DFT results

[PBEsol ΔSCF on r2SCAN+rVV10 geometries] clean (0001) surface of cobalt, Co atom (in C11H10Co2O5; bonded to 5 C, and to 2 Co of the surface) of the adsorbed product of the step CCTBA → CO* + C11H10Co2O5* (CCTBA dissociates at its Co-C bond), surface coverage 1.19 nm⁻² (remark: its lab check passed, but had no case like this; its calibration, in a metal, may not carry over; the product may have lower forms; less sure for a transition metal in a compound): Co 2p3/2 binding energy (referenced to the Fermi level, calibrated to one measured line) = 779.13 eV